Calculations on substitutional chromium on the silicon site (CrSi) in low quartz (SiO$_{2}$) (lowest-energy configuration for each charge state) with DFT (r2SCAN) (remark: the supercell may bias an open shell's anisotropy; not checked against measurements) yield a P$_{min}$ (q = +1, E$_{F}$ at VBM), lowest principal value of the elastic dipole tensor P$_{ij}$ (P > 0 for expansion) of -0.9 eV, a median eigenvalue of P$_{ij}$ for q = +1 and E$_{F}$ = E$_{v}$ (positive = lattice expansion) of -0.5 eV and a highest elastic dipole principal value for the defect with charge +1, Fermi level at the top of the valence band (expansion positive) of 1.1 eV. Calculations on a magnesium–oxygen defect pair (MgSi–ON) in beta-Si$_{3}$N$_{4}$ (lowest-energy configuration for each charge state) with DFT (r2SCAN) (remark: the supercell may bias an open shell's anisotropy; not checked against measurements) yield a P$_{min}$ (q = +1, E$_{F}$ at VBM), lowest principal value of the elastic dipole tensor P$_{ij}$ (P > 0 for expansion) of 9.8 eV, a median eigenvalue of P$_{ij}$ for q = +1 and E$_{F}$ = E$_{v}$ (positive = lattice expansion) of 12.3 eV and a highest elastic dipole principal value for the defect with charge +1, Fermi level at the top of the valence band (expansion positive) of 15.2 eV. Calculations on a vacancy–vacancy defect pair (VAs–VB) in cubic BAs (lowest-energy configuration for each charge state) with DFT (r2SCAN) (remark: not checked against measurements) yield a P$_{min}$ (q = +1, E$_{F}$ at VBM), lowest principal value of the elastic dipole tensor P$_{ij}$ (P > 0 for expansion) of -0.4 eV, a median eigenvalue of P$_{ij}$ for q = +1 and E$_{F}$ = E$_{v}$ (positive = lattice expansion) of -0.4 eV and a highest elastic dipole principal value for the defect with charge +1, Fermi level at the top of the valence band (expansion positive) of 3.5 eV. With hybrid DFT (HSE06), we obtain for substitutional cadmium on the hafnium site (CdHf) in monoclinic HfO$_{2}$ [P2$_{1}$/c] (lowest-energy configuration for each charge state) (remark: not checked against measurements) a P$_{min}$ (q = -2, E$_{F}$ at VBM), lowest principal value of the elastic dipole tensor P$_{ij}$ (P > 0 for expansion) of 6.3 eV, a median eigenvalue of P$_{ij}$ for q = -2 and E$_{F}$ = E$_{v}$ (positive = lattice expansion) of 9.5 eV and a highest elastic dipole principal value for the defect with charge -2, Fermi level at the top of the valence band (expansion positive) of 16.8 eV. Calculations on a boron interstitial ($\mathrm{B_{i}}$) in 4H-SiC [P6$_{3}$mc] (at the global minimum of its migration energy profile) with hybrid DFT (HSE06) (remark: not checked against measurements) yield a P$_{min}$ (q = +1, E$_{F}$ at VBM), lowest principal value of the elastic dipole tensor P$_{ij}$ (P > 0 for expansion) of 0.5 eV, a median eigenvalue of P$_{ij}$ for q = +1 and E$_{F}$ = E$_{v}$ (positive = lattice expansion) of 0.5 eV and a highest elastic dipole principal value for the defect with charge +1, Fermi level at the top of the valence band (expansion positive) of 9.4 eV. Calculations on a carbon–nitrogen defect pair ($\mathrm{C_{Si}}$–$\mathrm{N_{i}}$) in Si (lowest-energy configuration for each charge state) with hybrid DFT (HSE06) yield a P$_{min}$ (q = -1, E$_{F}$ at VBM), lowest principal value of the elastic dipole tensor P$_{ij}$ (P > 0 for expansion) of -15.7 eV, a median eigenvalue of P$_{ij}$ for q = -1 and E$_{F}$ = E$_{v}$ (positive = lattice expansion) of -15.0 eV and a highest elastic dipole principal value for the defect with charge -1, Fermi level at the top of the valence band (expansion positive) of 2.2 eV. With DD-r2SCAN, we obtain for a fluorine–nitrogen defect pair (FO–NO) in HfZrO$_{4}$ [Pc] (ordered alloy, lowest-energy configuration for each charge state) (remark: the supercell may bias an open shell's anisotropy; not checked against measurements) a P$_{min}$ (q = -1, E$_{F}$ at VBM), lowest principal value of the elastic dipole tensor P$_{ij}$ (P > 0 for expansion) of 1.4 eV, a median eigenvalue of P$_{ij}$ for q = -1 and E$_{F}$ = E$_{v}$ (positive = lattice expansion) of 8.1 eV and a highest elastic dipole principal value for the defect with charge -1, Fermi level at the top of the valence band (expansion positive) of 14.0 eV. Calculations on a nitrogen–silicon defect pair (NC–SiC) in C [Fd$\bar{3}$m] (lowest-energy configuration for each charge state) with DD-r2SCAN yield a P$_{min}$ (q = -1, E$_{F}$ at VBM), lowest principal value of the elastic dipole tensor P$_{ij}$ (P > 0 for expansion) of 7.5 eV, a median eigenvalue of P$_{ij}$ for q = -1 and E$_{F}$ = E$_{v}$ (positive = lattice expansion) of 25.5 eV and a highest elastic dipole principal value for the defect with charge -1, Fermi level at the top of the valence band (expansion positive) of 59.2 eV. With DFT (r2SCAN), we obtain for a boron–oxygen defect pair (BGa–ON) in GaN (lowest-energy configuration for each charge state) (remark: not checked against measurements) a P$_{min}$ (q = +1, E$_{F}$ at VBM), lowest principal value of the elastic dipole tensor P$_{ij}$ (P > 0 for expansion) of -17.1 eV, a median eigenvalue of P$_{ij}$ for q = +1 and E$_{F}$ = E$_{v}$ (positive = lattice expansion) of -12.8 eV and a highest elastic dipole principal value for the defect with charge +1, Fermi level at the top of the valence band (expansion positive) of -0.3 eV. With DFT (r2SCAN), we obtain for an oxygen–vacancy defect pair (OS–VS) in cubic ZnS (at the global minimum of its migration energy profile) (remark: a rival form or path lies close; not checked against measurements) a lowest principal elastic dipole moment at charge 0 (positive sign: defect expands the lattice) of -21.4 eV, a median of the three elastic dipole tensor eigenvalues for the defect with charge 0 (positive when the crystal tends to expand) of -21.2 eV and a maximum eigenvalue of the elastic dipole tensor P$_{ij}$ for q = 0 (positive = expansive) of -12.5 eV. Calculations on a substitutional tungsten atom (WGe) in Ge (lowest-energy configuration for each charge state) with hybrid DFT (HSE06) (remark: the spin is unsure) yield a P$_{min}$ (q = -1, E$_{F}$ at VBM), lowest principal value of the elastic dipole tensor P$_{ij}$ (P > 0 for expansion) of 1.5 eV, a median eigenvalue of P$_{ij}$ for q = -1 and E$_{F}$ = E$_{v}$ (positive = lattice expansion) of 1.5 eV and a highest elastic dipole principal value for the defect with charge -1, Fermi level at the top of the valence band (expansion positive) of 3.0 eV. With DD-r2SCAN, we obtain for a missing oxygen atom (VO) in rutile GeO$_{2}$ [P4$_{2}$/mnm] (lowest-energy configuration for each charge state) (remark: not checked against measurements) a P$_{min}$ (q = +2, E$_{F}$ at VBM), lowest principal value of the elastic dipole tensor P$_{ij}$ (P > 0 for expansion) of -5.2 eV, a median eigenvalue of P$_{ij}$ for q = +2 and E$_{F}$ = E$_{v}$ (positive = lattice expansion) of 7.9 eV and a highest elastic dipole principal value for the defect with charge +2, Fermi level at the top of the valence band (expansion positive) of 14.2 eV.